Simulation summary

amorphous HfO2 surface bearing 6.7 OH groups per nm², reaction O-H* + Ru(EtCp)2 → O-Ru(EtCp)* + EtCpH (Ru(EtCp)2 = bis(ethylcyclopentadienyl)ruthenium) at a full inhibitor layer of trimethoxy(propyl)silane (bound by Si(nPr)(OMe)3 + H* → SiC5H13O2* + CH4O; 2.5 per nm²), less one molecule per cell,, A = 1.19 nm² per cell by optB88-vdW//r²SCAN+rVV10 (remark: not checked against measurements; a surface atom is drawn up, over an unknown barrier; one patch of a glass that a learned potential made; the separated products may be too high) -> reaction energy between isolated reactants and isolated products 2.59 eV
OSiO/RuAl(100) (Al-terminated) by rev-vdW-DF2 -> d_min(O–Al), adsorbate O to surface Al 1.77 Å, intra-adsorbate O–Si bond length 1.66 Å
Ag (space group Fm-3m), B migration by the interstitial mechanism, path: the lowest for long-range travel by RPBE (remark: a doubtful electronic state) -> migration energy barrier 0.80 eV
amorphous In-Ga-Zn oxide (In:Ga:Zn = 2:3:1), O atom (bonded to 1 In, 1 Ga and 1 Zn at 1.80 to 2.13 Å), defect-free, quenched sample 1 by DFT (r2SCAN) (remark: such values missed their lab check; a learned potential made the glass) -> ¹⁷O quadrupolar coupling constant C_Q -5.07 MHz, EFG tensor asymmetry 0.42
amorphous InGaZnO_x (In/Ga/Zn molar ratio 1/1/4), O atom (bonded to 1 Ga and 3 Zn at 1.86 to 2.08 Å), quenched structure 4, no defects by LAK on r²SCAN geometries (remark: such values missed their lab check; a learned potential made the glass) -> ¹⁷O quadrupolar coupling constant C_Q -2.74 MHz
the gas-phase protolysis Ru(C2H5)Cp(CO)2 + HCOOH → Ru(HCOO)Cp(CO)2 + C2H6 by PBE0-D3(BJ)//ωB97X-D3(BJ) (remark: the same calculation in ωB97M-V missed its lab check on transition metals' reaction enthalpies) -> Δ_rH(298 K) -44.4 kJ/mol
bare Ru(0001), reaction SiMe2(nOct)(NMe2) → C12H28NSi* + H* (by C-H scission; SiMe2(nOct)(NMe2) = (dimethylamino)dimethyl(octyl)silane), 1.57 nm² cell, gas at 10 Pa by transition-state theory on optB88-vdW//r²SCAN+rVV10 (remark: r2SCAN+rVV10 missed its lab check on sticking probabilities; crowded by its periodic images) -> Arrhenius activation energy for reaction from the adsorbed state (250 °C) 0.34 eV, log10 of the first-order rate constant for reaction of the adsorbed species, in s⁻¹, at 250 °C 8.9, log10 k_r (reverse reaction, k_r in s⁻¹) at 250 °C 5.8, log10 of the reactive sticking probability at 250 °C 0.0
a-In-Ga-O (cation ratio In:Ga = 1:5), O atom (bonded to 3 Ga at 1.85 to 1.91 Å), quenched structure 1, no defects by HSE06 on r²SCAN geometries (remark: such values missed their lab check; a learned potential made the glass) -> ¹⁷O quadrupolar coupling constant C_Q 5.74 MHz
an isolated pair of neutral Os and Au atoms, lowest electronic state found, spin-unrestricted by scalar-relativistic r²SCAN -> number of spin-up minus spin-down electrons with the atoms 0.45 Å apart 1, number of spin-up minus spin-down electrons with the atoms 0.5 Å apart 1, number of spin-up minus spin-down electrons with the atoms 0.6 Å apart 1, number of spin-up minus spin-down electrons with the atoms 0.7 Å apart 3, number of spin-up minus spin-down electrons with the atoms 0.8 Å apart 3, number of spin-up minus spin-down electrons with the atoms 0.9 Å apart 3
Hf(NMe2)4 adsorbed on bare β-Ga2O3(010), non-dissociative adsorption, θ = 0.73 nm⁻² by HSE06-D3//r²SCAN+rVV10 (remark: not checked against measurements; partly dissociated, with a bond stretched by over 18%; the surface is metastable, as it has a lower form; a bond of the surface opens) -> ΔE_ads (negative means binding) -5.57 eV
aqueous cleavage of the Si-O bond of Si(OSi(OH)3)(OH)2-OSi(OH)3 (a cluster model of SiO2) by HF with H3O⁺, with 3 extra waters treated explicitly, 1 mol L⁻¹ preassembled etchant, via an associative path other than the lowest path identified by ωB97M-V/C-PCM//B3LYP-D4 (remark: this method missed its lab check) -> overall free-energy barrier ΔG‡ (25 °C, largest climb from the reactants or any earlier minimum) 50.4 kJ/mol
amorphous InGaZnO_x (In/Ga/Zn molar ratio 3/1/2), O atom (of a hydroxyl; neighbours In at 2.29 Å (which has 6 O), In at 2.32 Å (5 O), In at 2.37 Å (4 O); H at 0.977 Å; 0.98 Å from the defect) at interstitial H (charge -1; as a hydroxyl; nearest metals In at 2.7 Å, In at 2.8 Å, In at 2.8 Å, Ga at 2.9 Å and Zn at 3.3 Å) by DFT (r2SCAN) (remark: such values missed their lab check; a learned potential made the glass; it may ionize in a larger cell; metals trap two of the electrons, and in HSE06 such forms are almost never as stable as charge +1) -> ¹⁷O quadrupolar coupling constant C_Q -5.78 MHz, EFG tensor asymmetry 0.24
MoCl4 on Zn-precovered Mo(110) (14.3 Zn/nm²), in-plane cell area 1.12 nm² by r²SCAN+rVV10//rev-vdW-DF2 (remark: the same calculation in rev-vdW-DF2 missed its lab check on clean surfaces; an adsorbed state may be short-lived; it may split as it lands) -> coverage-induced change in adsorption energy from the clean surface (positive if weaker) 3.05 eV
(100) face of ZnCl2 in the δ phase, reaction Zn(NMe2)2* → Zn vacancy + Zn(NMe2)2(g) at a top Zn atom (originally bonded to 4 Cl), surface area of 1.82 nm² per cell by RPBE//r²SCAN+rVV10 (remark: not checked against measurements) -> desorption energy of the volatile etch product 1.25 eV
gaseous AlCl(NiPr2)⁺, singlet, cation of: chloro(diisopropylamido)aluminium by ωB97X-D3(BJ) -> interatomic distance d(Al-Cl) 2.021 Å, interatomic distance d(Al-N) 1.716 Å, θ_Cl-Al-N 168 °
SiHMe3 adsorbed on hydroxylated anatase TiO2(001), with 4.7 terminal OH per nm², non-dissociative adsorption, θ = 0.78 nm⁻² by r²SCAN+rVV10 (remark: the real surface's reconstruction is left out) -> energy cost of deforming the surface to its adsorbed geometry 0.01 eV, adsorbate deformation energy 0.01 eV, interaction energy between the deformed adsorbate and the deformed surface -0.50 eV, E_c^nl contribution to E_ads -0.28 eV
MnP-type iridium monosilicide, r2SCAN cell and atomic positions, with c > a > b by r²SCAN + spin-orbit coupling (remark: the lattice has imaginary phonons at 295 K in one or more functionals) -> ⟨v_F⟩ 4.70 ×10⁵ m/s
gas-phase reaction ScCl2(NHtBu) → ScCl2 + NHtBu by a collision-limit estimate on r²SCAN-D4//PBE0-D3(BJ) (remark: not checked against measurements) -> log10 of an upper bound on the high-pressure rate constant in s⁻¹ at 200 °C -23.5, log10 of an upper bound on the high-pressure rate constant in s⁻¹ at 300 °C -15.9, log10 of an upper bound on the high-pressure rate constant in s⁻¹ at 400 °C -10.6
adlayer of EtCp on Ni-terminated δ-Ni2Si(100) (axes b < a < c), in-plane cell area 1.57 nm² by optB88-vdW//rev-vdW-DF2 (remark: not checked against measurements; lies above a mixture of thinner and denser layers in rev-vdW-DF2) -> mean formation energy per adsorbate at 3.2 per nm², against CH4(g) and H2(g) 6.10 eV
amorphous InGaZnO4 (cooled at 270 K/ps), O atom (bonded to 3 In and 1 Zn; 3.90 Å from the defect) at an O vacancy holding two H (charge 0; as two H on metals; the missing O was bonded to 1 In, 1 Ga and 2 Zn; nearest metals Ga at 1.8 Å, Zn at 2.0 Å, In at 2.2 Å, Zn at 2.3 Å and In at 3.6 Å) by DFT (r2SCAN) (remark: such values missed their lab check; a learned potential made the glass) -> ¹⁷O quadrupolar coupling constant C_Q 2.40 MHz, EFG tensor asymmetry 0.69
oxidative reaction of CH3C(O)OOH with the Si–Si linkage of the silicon model cluster SiH2F–SiH3 in aqueous medium, 1 M etchant, +3 explicit H2O, multi-step oxidation by r²SCAN-D4/SMD//B3LYP-D4 (remark: this method missed its lab check) -> reactant-complex free energy at 25 °C, referenced to the free reactants 23.2 kJ/mol, free energy of TS1 with respect to the isolated reactants at 25 °C (Si–O formation with 2 H transfers) 25.6 kJ/mol, ΔG_IM relative to the sum of the isolated reactants (adduct intermediate, T = 25 °C) 27.3 kJ/mol, Gibbs free energy change from the free reactants to the second transition state (Si–O bond forms as the Si–Si and O–O bonds break, with 2 hydrogen transfers) at 25 °C 28.0 kJ/mol, G(product complex) − G(separated reactants) at 25 °C -500.1 kJ/mol
single Ti atom on free-standing graphene with a V_C monovacancy, 4% biaxial tensile strain by rev-vdW-DF2 on r²SCAN+rVV10 geometries (remark: not checked against measurements; the saddle is unconfirmed; leaving the opening costs more) -> trans-sheet penetration energy barrier measured from the as-landed position 2.92 eV
Si(100)-(2×1):H with one H per dimer atom, reaction Si-H* + Ru(C6H6)(chd) → Si-Ru(chd)(C6H6·H)* (Ru(C6H6)(chd) = (benzene)(1,3-cyclohexadiene)ruthenium), A = 1.18 nm² per cell by rev-vdW-DF2//r²SCAN+rVV10 (remark: r2SCAN+rVV10 missed its lab check on barriers; a higher saddle may lie on the way; a lower path may exist; an unconfirmed saddle) -> activation energy from the adsorbed state 0.86 eV, ΔE_TS (vs. separated reactants) 0.31 eV
gaseous Pt(CH3)3Cp, p = 10 Pa, p(N2) = 100 Pa by unimolecular rate theory on PBE0-D3(BJ) (remark: the same calculation in ωB97M-V missed its lab check on main-group rates; faster routes may be missing) -> log10(k_max / s⁻¹) for total one-step unimolecular decomposition at 100 °C, with k_max an upper bound -11.1, log10(k_max / s⁻¹) for total one-step unimolecular decomposition at 200 °C, with k_max an upper bound -4.8, log10(k_max / s⁻¹) for total one-step unimolecular decomposition at 300 °C, with k_max an upper bound -0.8, log10(k_max / s⁻¹) for total one-step unimolecular decomposition at 400 °C, with k_max an upper bound 2.1, lower bound on the temperature at which the total one-step unimolecular decomposition rate reaches 0.01 s⁻¹ 265 °C